Within ωB97M-V//r²SCAN+rVV10, the reaction O-H* + HfCpCl3 → O-HfCl3* + CpH (HfCpCl3 = trichloro(cyclopentadienyl)hafnium) at a full inhibitor layer of (dimethylamino)trimethylsilane (bound by SiMe3(NMe2) + H* → SiC3H9* + C2H7N; 2.8 per nm²), less one molecule per cell, on amorphous SiO2 surface bearing 4.1 OH groups per nm² (1.45 nm² cell) (remark: not checked against measurements; one patch of a glass that a learned potential made; the slab has a lower form) is found to have an ETS − E(separated reactants) of 0.79 eV, an ETS − EIS, with the adsorbed state as initial state (IS) of 1.64 eV, a change in transition-state energy due to the inhibitor (inhibited − uninhibited, most favorable site on each) of 0.68 eV, an E(adsorbed products) − E(separated reactants) of -0.51 eV and a reaction energy from the separated reactants to the separated products of 0.05 eV. The reaction PH3(g) → PH2* + H* (dissociative adsorption) at the two atoms of the upper terrace's last dimer (bare Si and bare Si) on otherwise hydrogen-covered silicon (001)-(2×1) surface with SB steps in the rebonded configuration (4.73 nm² cell) was studied in HSE06-D3(BJ)//r²SCAN+rVV10 with a CCSD(T) cluster correction (remark: not checked against measurements), where its adsorption energy of the reactant before it reacts (negative values mean binding) equals -0.79 eV and its reaction energy relative to the separated reactants equals -2.27 eV. the gas-phase dissociation SiCl3(NHtBu)⁻ → SiCl2(NHtBu) + Cl⁻ was studied in ωB97M-V//ωB97X-D3(BJ) (remark: not checked against measurements), where its energy of dissociation at 0 K equals 1.45 eV. An O atom (bonded to 2 In and 1 Ga; to 3 In and 1 Ga without the defect; 3.64 Å from the defect) at interstitial H (charge -1; as a hydroxyl; nearest metals Ga at 2.4 Å, Zn at 2.7 Å, In at 2.7 Å, Ga at 2.9 Å and Ga at 3.0 Å) in amorphous InGaZnO4 was studied in HSE06 on r²SCAN geometries (remark: such values missed their lab check; a learned potential made the glass; metals trap two of the electrons, and in HSE06 such forms are almost never as stable as charge +1; includes a lasting rearrangement of the glass), where its oxygen-17 quadrupolar coupling C_Q equals 5.21 MHz. Within PBEsol on r²SCAN geometries, Mo migration by the vacancy mechanism in ZrB2 [P6/mmm] (on Zr's site, paired with a vacancy of Zr, rich limits set by the pure elements or spontaneous vacancies, ignoring other compounds) (remark: the same calculation in r2SCAN missed its lab check; may not be converged with the cell's size; diffusion in real samples may be far faster) is found to have an activation energy of diffusion with equilibrium vacancies, Zr-rich of 11.79 eV and an activation energy of diffusion with equilibrium vacancies, B-rich of 8.55 eV. C(O)-H(i) in monoclinic HfO2 (on the O site with 3 Hf neighbours at a mean 2.08 Å, net spin 0 μB at charge +3 and 1 μB at charge +2, in a metastable form at charge +2) was studied in HSE06 (remark: it has rearranged away from the named sites; one charge is never the lowest (negative U)), where its ΔQ (+3/+2) equals 3.45 amu^½ Å and its largest shift in atomic position between the relaxed +3 and +2 charge states equals 0.27 angstrom. Within rev-vdW-DF2 with HSE06 band edges, Cu(i) in cubic diamond (C) (with the pure elements as reservoirs) (remark: a lower state may be missing; not checked against measurements) is found to have a formation energy (EF = Eg/2) of 17.00 eV and a lowest-formation-energy charge state at midgap of 1 e. CH2NCCH on Ru(10-11) was studied in RPBE//rev-vdW-DF2 (remark: the same calculation in rev-vdW-DF2 missed its lab check), where its energy of adsorption (negative = exothermic) equals -3.24 eV and its ΔEf (vs. CH4(g), NH3(g), H2(g)) equals 4.23 eV. Interstitial B in 4H-SiC [P63mc] (4H polytype, charge +1) was studied in r2SCAN, where its B-C bond length (3 nearest C atoms) equals 1.74 angstrom, its B–C bond-stretching force constant (3 nearest C neighbours) equals 4.1 eV/Å², its B-Si bond length (3 nearest Si atoms) equals 2.21 angstrom, its B–Si bond-stretching force constant (3 nearest Si neighbours) equals 5.8 eV/Å², its d(B–Si) for the 4th–6th nearest Si atoms equals 2.26 angstrom and its bond-stretching force constant k between B and its 4th through 6th closest Si atoms equals 2.3 eV/Å². Within ωB97M-V//ωB97X-D3(BJ), the SnH2⁺ (weakly bound adduct) + Cl + 2e⁻ channel in electron-impact ionization of gas-phase SnH2Cl (remark: not checked against measurements) is found to have a 0 K thermochemical threshold energy of 10.57 eV. gaseous CdH (name: cadmium monohydride) was studied in binary-encounter-Bethe (BEB) theory on Hartree-Fock orbitals with an ωB97M-V threshold (remark: not checked against measurements), where its total EI cross section (50 eV) equals 5.02 Å², its total EI cross section (70 eV) equals 5.12 Å², its total EI cross section (100 eV) equals 4.91 Å², its total EI cross section (200 eV) equals 3.99 Å², its total EI cross section (500 eV) equals 2.47 Å² and its total EI cross section (1000 eV) equals 1.55 Å². Within r²SCAN+rVV10//rev-vdW-DF2, cyclo[CCH(O)CHCHCHCH] adsorbed on Rh(211) (remark: the same calculation in rev-vdW-DF2 missed its lab check; the slab's lower magnetic state isn't used) is found to have a ΔEf (vs. H2O(g), CH4(g), H2(g)) of 6.11 eV.